Simulation summary

HSE06 predicts that Cu1 Lu2 O4 [I4/mmm] has an enthalpy of formation of -2.68 eV per atom.
MS-B86bl predicts that Co1 Ni1 Ta4 [Cmme] (remark: doubtful: it includes the strain energy of another functional's geometry) has an enthalpy of formation of -0.24 eV per atom.
MACE-MPA-0 (machine-learned potential) predicts that Ga1 Pt2 Rh1 Sc4 [R-3m] has an enthalpy of formation of -1.03 eV per atom.
MACE-MPA-0 (machine-learned potential) gives Bi3 O7 Si1 [C2221] an enthalpy of formation of -1.64 eV per atom.
r2SCAN predicts that Ga1 P1 W1 [C2] has an enthalpy of formation of 0.00 eV per atom.
r2SCAN predicts that Ca2Sn [Pnma] has an enthalpy of formation of -0.76 eV per atom.
PET-OMat-S (machine-learned potential) predicts that Pb1 Th1 [I41/amd] has an enthalpy of formation of -0.24 eV per atom.
SevenNet-l3i5 (machine-learned potential) predicts that B1 Pt6 Ti2 [Fm-3m] has an enthalpy of formation of -0.65 eV per atom.